{"formula": "alpha-Cs2MoO4", "sg": "Pnma", "xc": "DFT (r2SCAN)", "calculated density [g/cm^3]": 4.35, "energy relative to the most stable decomposition products [meV/atom]": -165, "E_coh per atom [eV per atom]": 4.91, "experiment": "density = 4.38 g/cm³ (orthorhombic, 298 K)"}
{"formula": "GdOsH6", "sg": "No. 160", "xc": "DFT (r2SCAN)", "calculated density [g/cm^3]": 6.81, "energy relative to the most stable decomposition products [meV/atom]": 170, "E_coh per atom [eV per atom]": 3.52}
{"formula": "NiZn3", "sg": "Fm-3m", "xc": "DFT (r2SCAN)", "calculated density [g/cm^3]": 8.41, "energy relative to the most stable decomposition products [meV/atom]": 73, "E_coh per atom [eV per atom]": 2.40, "electronic density of states at the Fermi level N(E_F) [per eV per atom]": 0.31}
{"formula": "ScPt5Al2", "sg": "I4/mmm", "xc": "DFT (r2SCAN)", "calculated density [g/cm^3]": 14.82, "energy relative to the most stable decomposition products [meV/atom]": -29, "E_coh per atom [eV per atom]": 6.10, "electronic density of states at the Fermi level N(E_F) [per eV per atom]": 0.18}
{"formula": "Ni2BeSi2", "sg": "P-3m1", "xc": "DFT (PBEsol)", "calculated density [g/cm^3]": 5.43, "electronic density of states at the Fermi level N(E_F) [per eV per atom]": 0.22}
{"formula": "BaCu2Te2", "sg": "I4/mmm", "xc": "DFT (r2SCAN)", "calculated density [g/cm^3]": 6.67, "energy relative to the most stable decomposition products [meV/atom]": 78, "E_coh per atom [eV per atom]": 3.69}
{"formula": "Hf2Cl7", "sg": "No. 5", "xc": "r²SCAN+rVV10", "calculated density [g/cm^3]": 3.77, "energy relative to the most stable decomposition products [meV/atom]": 37, "E_coh per atom [eV per atom]": 4.59}
{"formula": "LiGe", "sg": "No. 63", "xc": "DFT (r2SCAN)", "calculated density [g/cm^3]": 3.88, "E_coh per atom [eV per atom]": 2.97, "electronic density of states at the Fermi level N(E_F) [per eV per atom]": 0.205, "experiment": "LiGe (I41/a): density = 3.75 g/cm³"}
{"formula": "NaTmTl2", "sg": "No. 225", "xc": "DFT (r2SCAN)", "calculated density [g/cm^3]": 9.76, "energy relative to the most stable decomposition products [meV/atom]": 28, "electronic density of states at the Fermi level N(E_F) [per eV per atom]": 0.23}
{"formula": "CsY4Se5", "sg": "No. 166", "case": "non-spin-polarized", "xc": "r²SCAN+rVV10", "calculated density [g/cm^3]": 5.50, "E_coh per atom [eV per atom]": 5.21, "electronic density of states at the Fermi level N(E_F) [per eV per atom]": 0.403}
{"formula": "Ba3GeO", "sg": "Pm-3m", "xc": "r²SCAN+rVV10", "calculated density [g/cm^3]": 5.45, "energy relative to the most stable decomposition products [meV/atom]": 35, "E_coh per atom [eV per atom]": 4.25, "electronic density of states at the Fermi level N(E_F) [per eV per atom]": 0.02}
{"formula": "Lu2MgRh", "sg": "No. 225", "xc": "r²SCAN+rVV10", "calculated density [g/cm^3]": 9.52, "energy relative to the most stable decomposition products [meV/atom]": 116, "E_coh per atom [eV per atom]": 4.64, "electronic density of states at the Fermi level N(E_F) [per eV per atom]": 0.64}
{"formula": "Pd4PtHgSe", "sg": "No. 123", "xc": "DFT (r2SCAN)", "calculated density [g/cm^3]": 12.85, "energy relative to the most stable decomposition products [meV/atom]": 31, "E_coh per atom [eV per atom]": 3.78, "electronic density of states at the Fermi level N(E_F) [per eV per atom]": 0.39}
{"formula": "ThSiH", "sg": "No. 63", "xc": "r²SCAN+rVV10", "calculated density [g/cm^3]": 8.74, "E_coh per atom [eV per atom]": 5.22, "electronic density of states at the Fermi level N(E_F) [per eV per atom]": 0.425}
{"formula": "Mg2Os3Si", "sg": "No. 194", "xc": "DFT (r2SCAN)", "calculated density [g/cm^3]": 11.56, "E_coh per atom [eV per atom]": 5.45, "electronic density of states at the Fermi level N(E_F) [per eV per atom]": 0.537}
{"formula": "Zr2InC MAX phase", "sg": "No. 194", "xc": "DFT (r2SCAN)", "calculated density [g/cm^3]": 6.98, "energy relative to the most stable decomposition products [meV/atom]": -36, "E_coh per atom [eV per atom]": 6.18, "electronic density of states at the Fermi level N(E_F) [per eV per atom]": 0.26, "experiment": "density = 7.1 g/cm³ (theoretical density from lattice parameters)"}
{"formula": "rhombohedral BiI3", "sg": "R-3", "xc": "r²SCAN+rVV10", "calculated density [g/cm^3]": 5.70, "energy relative to the most stable decomposition products [meV/atom]": -146, "E_coh per atom [eV per atom]": 2.24, "experiment": "density = 5.8 g/cm³ (hexagonal layered), cohesive energy = 1.62 eV per atom (heats of formation)"}
{"formula": "tetragonal zirconium oxide sulfide", "xc": "DFT (r2SCAN)", "calculated density [g/cm^3]": 5.59, "energy relative to the most stable decomposition products [meV/atom]": 29, "E_coh per atom [eV per atom]": 6.60, "experiment": "ZrOS (phase not stated): density = 4.87 g/cm³"}
{"formula": "alpha-PbO2-type tin(IV) oxide", "sg": "No. 60", "xc": "DFT (r2SCAN)", "calculated density [g/cm^3]": 7.03, "energy relative to the most stable decomposition products [meV/atom]": 17, "E_coh per atom [eV per atom]": 4.83, "experiment": "SnO2 (P42/mnm): cohesive energy = 1381.1 kJ/mol, or 4.7714 eV per atom (atomisation enthalpy at 298 K); SnO2 (cassiterite, P42/mnm): density = 7 g/cm³ (synthetic)"}
{"formula": "HgIn", "sg": "No. 166", "xc": "DFT (r2SCAN)", "calculated density [g/cm^3]": 10.16, "energy relative to the most stable decomposition products [meV/atom]": -6, "E_coh per atom [eV per atom]": 1.45, "electronic density of states at the Fermi level N(E_F) [per eV per atom]": 0.43}
{"formula": "Y2CI", "sg": "No. 194", "xc": "DFT (PBE)", "calculated density [g/cm^3]": 5.79, "energy relative to the most stable decomposition products [meV/atom]": -42, "E_coh per atom [eV per atom]": 5.17, "electronic density of states at the Fermi level N(E_F) [per eV per atom]": 0.58}
{"formula": "Ra2ZnN2", "sg": "No. 139", "xc": "r²SCAN+rVV10", "calculated density [g/cm^3]": 7.55, "energy relative to the most stable decomposition products [meV/atom]": -43, "E_coh per atom [eV per atom]": 3.42}
{"formula": "Na2VO2(BO3)", "sg": "No. 6", "xc": "DFT (r2SCAN)", "calculated density [g/cm^3]": 3.08, "E_coh per atom [eV per atom]": 5.43}
{"formula": "SrMgF4", "sg": "Cmc21", "xc": "DFT (r2SCAN)", "calculated density [g/cm^3]": 3.92, "energy relative to the most stable decomposition products [meV/atom]": 18, "E_coh per atom [eV per atom]": 5.19, "experiment": "SrMgF4 (Cmcm): density = 3.9 g/cm³ (X-ray density, X-ray powder diffraction)"}